Simulation summary

crystal; symmetry; method; result
KSCN; Pmn2₁, orthorhombic; r²SCAN; "largest coupling of a longitudinal thickness vibration 1.0 %; largest longitudinal piezoelectric stress coefficient 0.10 C/m²; largest transverse coefficient e31,f of a clamped film 0.12 C/m²; largest harvesting figure e31,f²/ε 0.4 GPa; least principal strain coefficient in a field along the polar axis -5.7 pC/N; largest coupling of a shear thickness vibration 3.8 %"
BiAlO₃; R3m, rhombohedral; r²SCAN; "largest coupling of a longitudinal thickness vibration 36.1 %; largest longitudinal piezoelectric strain coefficient 89.6 pC/N; largest longitudinal piezoelectric stress coefficient 5.19 C/m²; largest longitudinal piezoelectric voltage coefficient 112.0 mV m/N; hydrostatic piezoelectric coefficient 18.4 pC/N; largest piezoelectric shear coefficient 184.8 pC/N"
BiCd2VO6; Cmc21; r²SCAN; "largest coupling of a longitudinal thickness vibration 1.0 %; largest longitudinal piezoelectric strain coefficient 3.9 pC/N; largest longitudinal piezoelectric stress coefficient 0.56 C/m²; largest transverse coefficient e31,f of a clamped film 0.50 C/m²; largest longitudinal piezoelectric voltage coefficient 27.1 mV m/N; largest harvesting figure e31,f²/ε 2.0 GPa"
TlBi₃O₄Br₂; Amm2, orthorhombic; r²SCAN; "largest coupling of a longitudinal thickness vibration 3.4 %; largest longitudinal piezoelectric strain coefficient 15.2 pC/N; largest longitudinal piezoelectric stress coefficient 0.49 C/m²; largest longitudinal piezoelectric voltage coefficient 104.9 mV m/N; hydrostatic piezoelectric coefficient 8.9 pC/N; largest piezoelectric shear coefficient 41.7 pC/N"
NaPbF3; P63; r²SCAN; "largest coupling of a longitudinal thickness vibration 20.0 %; largest longitudinal piezoelectric strain coefficient 21.2 pC/N; largest longitudinal piezoelectric stress coefficient 1.19 C/m²; largest transverse coefficient e31,f of a clamped film 0.70 C/m²; largest longitudinal piezoelectric voltage coefficient 148.4 mV m/N; largest harvesting figure e31,f²/ε 3.5 GPa"
Li₂(BH₄)Br; Pna2₁, orthorhombic; r²SCAN; "largest coupling of a longitudinal thickness vibration 1.5 %; largest longitudinal piezoelectric stress coefficient 0.16 C/m²; largest transverse coefficient e31,f of a clamped film 0.26 C/m²; largest harvesting figure e31,f²/ε 1.1 GPa; least principal strain coefficient in a field along the polar axis -5.7 pC/N; largest coupling of a shear thickness vibration 3.7 %"
Li₅H₄F; R3m, rhombohedral; r²SCAN; "largest coupling of a longitudinal thickness vibration 19.7 %; largest longitudinal piezoelectric strain coefficient 25.5 pC/N; largest longitudinal piezoelectric stress coefficient 0.82 C/m²; largest transverse coefficient e31,f of a clamped film 0.72 C/m²; largest longitudinal piezoelectric voltage coefficient 301.3 mV m/N; largest harvesting figure e31,f²/ε 7.6 GPa"
Li2PO2N; Cmc21; r²SCAN+rVV10; "largest coupling of a longitudinal thickness vibration 5.3 %; largest longitudinal piezoelectric strain coefficient 5.2 pC/N; largest longitudinal piezoelectric stress coefficient 0.94 C/m²; largest transverse coefficient e31,f of a clamped film 0.66 C/m²; largest longitudinal piezoelectric voltage coefficient 69.5 mV m/N; largest harvesting figure e31,f²/ε 6.1 GPa"
BaZnF4; Cmc21; r²SCAN; "largest coupling of a longitudinal thickness vibration 5.9 %; largest longitudinal piezoelectric strain coefficient 12.5 pC/N; largest longitudinal piezoelectric stress coefficient 0.68 C/m²; largest transverse coefficient e31,f of a clamped film 0.74 C/m²; largest longitudinal piezoelectric voltage coefficient 132.0 mV m/N; largest harvesting figure e31,f²/ε 4.3 GPa"
SrCO₃; R3m, rhombohedral; r²SCAN; "largest coupling of a longitudinal thickness vibration 15.1 %; largest longitudinal piezoelectric strain coefficient 13.6 pC/N; largest longitudinal piezoelectric stress coefficient 0.72 C/m²; largest longitudinal piezoelectric voltage coefficient 214.0 mV m/N; hydrostatic piezoelectric coefficient 13.2 pC/N; largest piezoelectric shear coefficient 10.4 pC/N"
KI2O5F; Pc; r²SCAN+rVV10; "largest coupling of a longitudinal thickness vibration 24.9 %; largest longitudinal piezoelectric strain coefficient 43.7 pC/N; largest longitudinal piezoelectric stress coefficient 1.67 C/m²; largest transverse coefficient e31,f of a clamped film 0.67 C/m²; largest longitudinal piezoelectric voltage coefficient 244.0 mV m/N; largest harvesting figure e31,f²/ε 3.3 GPa"
NaBaPtH5; Imm2; r²SCAN; "largest coupling of a longitudinal thickness vibration 11.3 %; largest longitudinal piezoelectric stress coefficient 0.67 C/m²; largest transverse coefficient e31,f of a clamped film 0.91 C/m²; hydrostatic piezoelectric coefficient 5.6 pC/N; least principal strain coefficient in a field along the polar axis -17.1 pC/N"
LiAlS₂; Pna2₁, orthorhombic; r²SCAN+rVV10; "largest coupling of a longitudinal thickness vibration 2.5 %; largest longitudinal piezoelectric strain coefficient 6.1 pC/N; largest longitudinal piezoelectric stress coefficient 0.38 C/m²; largest transverse coefficient e31,f of a clamped film 0.34 C/m²; largest longitudinal piezoelectric voltage coefficient 97.5 mV m/N; largest harvesting figure e31,f²/ε 1.9 GPa"
HgAl₂S₄; I4̄, tetragonal; r²SCAN; "largest coupling of a longitudinal thickness vibration 2.3 %; largest longitudinal piezoelectric strain coefficient 7.0 pC/N; largest longitudinal piezoelectric stress coefficient 0.42 C/m²; largest transverse coefficient e31,f of a clamped film 0.42 C/m²; largest longitudinal piezoelectric voltage coefficient 76.0 mV m/N; largest harvesting figure e31,f²/ε 1.9 GPa"
RbNbB₂O₆; Pmn2₁, orthorhombic; r²SCAN; "largest coupling of a longitudinal thickness vibration 0.7 %; largest longitudinal piezoelectric strain coefficient 2.0 pC/N; largest longitudinal piezoelectric stress coefficient 0.30 C/m²; largest transverse coefficient e31,f of a clamped film 0.58 C/m²; largest longitudinal piezoelectric voltage coefficient 21.0 mV m/N; largest harvesting figure e31,f²/ε 3.6 GPa"
BaBrCl; F4̄3m, cubic; r²SCAN+rVV10; "largest coupling of a longitudinal thickness vibration 2.0 %; largest longitudinal piezoelectric strain coefficient 14.9 pC/N; largest longitudinal piezoelectric stress coefficient 0.23 C/m²; largest longitudinal piezoelectric voltage coefficient 218.8 mV m/N; hydrostatic piezoelectric coefficient 0.0 pC/N; largest piezoelectric shear coefficient 25.9 pC/N"
Li₂HF; Pmc2₁, orthorhombic; r²SCAN; "largest coupling of a longitudinal thickness vibration 29.1 %; largest longitudinal piezoelectric strain coefficient 45.3 pC/N; largest longitudinal piezoelectric stress coefficient 0.99 C/m²; largest transverse coefficient e31,f of a clamped film 1.07 C/m²; largest longitudinal piezoelectric voltage coefficient 395.9 mV m/N; largest harvesting figure e31,f²/ε 15.2 GPa"
Na₂TlAgF₆; R3, rhombohedral; r²SCAN; "largest coupling of a longitudinal thickness vibration 4.4 %; largest longitudinal piezoelectric strain coefficient 7.3 pC/N; largest longitudinal piezoelectric stress coefficient 0.37 C/m²; largest transverse coefficient e31,f of a clamped film 0.17 C/m²; largest longitudinal piezoelectric voltage coefficient 112.1 mV m/N; largest harvesting figure e31,f²/ε 0.5 GPa"
RbCa(CO₃)F; P6̄m2, hexagonal; r²SCAN; "largest coupling of a longitudinal thickness vibration 0.8 %; largest longitudinal piezoelectric strain coefficient 3.7 pC/N; largest longitudinal piezoelectric stress coefficient 0.25 C/m²; largest longitudinal piezoelectric voltage coefficient 49.4 mV m/N; hydrostatic piezoelectric coefficient 0.0 pC/N; largest piezoelectric shear coefficient 7.4 pC/N"
ordered Zr₀.₅Ti₀.₅O₂; Pnc2, orthorhombic; r²SCAN; "largest coupling of a longitudinal thickness vibration 19.2 %; largest longitudinal piezoelectric strain coefficient 60.8 pC/N; largest longitudinal piezoelectric stress coefficient 3.52 C/m²; largest transverse coefficient e31,f of a clamped film 4.18 C/m²; largest longitudinal piezoelectric voltage coefficient 122.6 mV m/N; largest harvesting figure e31,f²/ε 34.2 GPa"
LiDyTi₂O₆; R3, rhombohedral; r²SCAN; "largest coupling of a longitudinal thickness vibration 33.6 %; largest longitudinal piezoelectric strain coefficient 75.5 pC/N; largest longitudinal piezoelectric stress coefficient 5.43 C/m²; largest transverse coefficient e31,f of a clamped film 6.99 C/m²; largest longitudinal piezoelectric voltage coefficient 94.0 mV m/N; largest harvesting figure e31,f²/ε 61.0 GPa"
Na2HPO4; Pmn21; r²SCAN; "largest coupling of a longitudinal thickness vibration 15.3 %; largest longitudinal piezoelectric strain coefficient 10.8 pC/N; largest longitudinal piezoelectric stress coefficient 0.90 C/m²; largest transverse coefficient e31,f of a clamped film 0.36 C/m²; largest longitudinal piezoelectric voltage coefficient 192.8 mV m/N; largest harvesting figure e31,f²/ε 3.3 GPa"
α-B₂O₃; P3₁21, trigonal; r²SCAN; "largest coupling of a longitudinal thickness vibration 0.5 %; largest longitudinal piezoelectric strain coefficient 1.5 pC/N; largest longitudinal piezoelectric stress coefficient 0.20 C/m²; largest transverse coefficient e31,f of a clamped film 0.27 C/m²; largest longitudinal piezoelectric voltage coefficient 33.0 mV m/N; largest harvesting figure e31,f²/ε 1.7 GPa"
NaSnBr₃; P31c, trigonal; r²SCAN+rVV10; "largest coupling of a longitudinal thickness vibration 34.9 %; largest longitudinal piezoelectric stress coefficient 2.12 C/m²; largest transverse coefficient e31,f of a clamped film 0.85 C/m²; largest harvesting figure e31,f²/ε 1.8 GPa; hydrostatic piezoelectric coefficient 102.6 pC/N; least principal strain coefficient in a field along the polar axis 8.1 pC/N"
Li4SrGe2O7; Cc; r²SCAN; "largest coupling of a longitudinal thickness vibration 5.1 %; largest longitudinal piezoelectric strain coefficient 8.9 pC/N; largest longitudinal piezoelectric stress coefficient 0.72 C/m²; largest transverse coefficient e31,f of a clamped film 0.82 C/m²; largest longitudinal piezoelectric voltage coefficient 101.9 mV m/N; largest harvesting figure e31,f²/ε 8.1 GPa"
wurtzite LiCl; -; r²SCAN; "largest coupling of a longitudinal thickness vibration 8.2 %; largest longitudinal piezoelectric strain coefficient 18.2 pC/N; largest longitudinal piezoelectric stress coefficient 0.38 C/m²; largest longitudinal piezoelectric voltage coefficient 354.1 mV m/N; hydrostatic piezoelectric coefficient 0.8 pC/N; largest piezoelectric shear coefficient 23.9 pC/N"
wurtz-stannite Li₂CdGeO₄; -; r²SCAN; "largest coupling of a longitudinal thickness vibration 9.7 %; largest longitudinal piezoelectric strain coefficient 11.9 pC/N; largest longitudinal piezoelectric stress coefficient 1.02 C/m²; largest transverse coefficient e31,f of a clamped film 1.10 C/m²; largest longitudinal piezoelectric voltage coefficient 137.2 mV m/N; largest harvesting figure e31,f²/ε 15.9 GPa"
NaRaCoH6; F-43m; r²SCAN; "largest coupling of a longitudinal thickness vibration 18.8 %; largest longitudinal piezoelectric stress coefficient 0.94 C/m²; largest transverse coefficient e31,f of a clamped film 1.56 C/m²; largest harvesting figure e31,f²/ε 18.7 GPa; hydrostatic piezoelectric coefficient 0.0 pC/N; largest coupling of a shear thickness vibration 61.5 %"
NaLi3Zn2Cl8; P1; r²SCAN+rVV10; "largest coupling of a longitudinal thickness vibration 14.1 %; largest longitudinal piezoelectric strain coefficient 32.4 pC/N; largest longitudinal piezoelectric stress coefficient 0.39 C/m²; largest transverse coefficient e31,f of a clamped film 0.38 C/m²; largest longitudinal piezoelectric voltage coefficient 547.4 mV m/N; largest harvesting figure e31,f²/ε 3.0 GPa"
Ba(OH)Cl; P6₃mc, hexagonal; r²SCAN+rVV10; "largest coupling of a longitudinal thickness vibration 1.3 %; largest longitudinal piezoelectric strain coefficient 12.2 pC/N; largest longitudinal piezoelectric stress coefficient 0.18 C/m²; largest transverse coefficient e31,f of a clamped film 0.33 C/m²; largest longitudinal piezoelectric voltage coefficient 196.1 mV m/N; largest harvesting figure e31,f²/ε 1.7 GPa"
Sm₃NbO₇; Ama2, orthorhombic; r²SCAN; "largest coupling of a longitudinal thickness vibration 27.0 %; largest longitudinal piezoelectric strain coefficient 36.0 pC/N; largest longitudinal piezoelectric stress coefficient 4.19 C/m²; largest transverse coefficient e31,f of a clamped film 2.19 C/m²; largest longitudinal piezoelectric voltage coefficient 75.7 mV m/N; largest harvesting figure e31,f²/ε 11.7 GPa"
NaNbWO₆; R3, rhombohedral; r²SCAN; "largest coupling of a longitudinal thickness vibration 54.4 %; largest longitudinal piezoelectric stress coefficient 6.88 C/m²; hydrostatic piezoelectric coefficient 13.1 pC/N; least principal strain coefficient in a field along the polar axis 0.5 pC/N; largest coupling of a shear thickness vibration 90.9 %"